## Mn2GeBr6 (C2/m, monoclinic), freestanding sheet, N = 2 layers
rMS-RPBEl results
maximum atom-resolved spin moment: 4.520 Bohr magnetons

## ordered Sn0.125Ge0.125Si0.75 (Amm2, orthorhombic), neutral Ge on the Si site (Ge_Si) (next to 2 Ge and 2 Si), 64 atoms per supercell, pure elements as reference
DFT-LDA results
remark: doubtful: it includes the strain energy of another functional's geometry
defect formation enthalpy ΔHf: -0.12 eV

## Zr2AsN, (110)-oriented film, ~8 Å thick ({100} of the parent cubic lattice), outermost As replaced by C
r2SCAN meta-GGA results
work function: 2.80 eV

## Ir3Ni (P4/mmm), (110) surface, 3.8 Å film
HSE06 hybrid DFT results
remark: doubtful: it includes the strain energy of another functional's geometry
specific surface energy: 3.19 J/m²